{"formula": "YZrFe8B2", "sg": "P6/mmm, #191", "xc": "r2SCAN", "unscreened Drude plasma energy [eV]": 3.58, "minimum unscreened plasma energy over polarizations [eV]": 3.08, "energy of the lowest-lying plasmon [eV]": 16.15, "LSPR quality factor −ε′/ε″ (λ = 633 nm)": 0.03, "solar absorptance of an opaque sample [%]": 40, "T_vis of a 10 nm film [%]": 21}